DFT results

* Rb2NaBi (space group #194): r²SCAN+rVV10 absolute value of the nuclear quadrupole coupling constant of sodium 4.11 MHz, highest-frequency Na NQR line 2.06 MHz, zz component of the Bi electric-field-gradient tensor in its principal axis system -1.65 ×10²¹ V/m², asymmetry parameter of the electric field gradient at Bi 0.00, absolute value of the nuclear quadrupole coupling constant of bismuth 16.9 MHz, highest-frequency Bi NQR line 2.81 MHz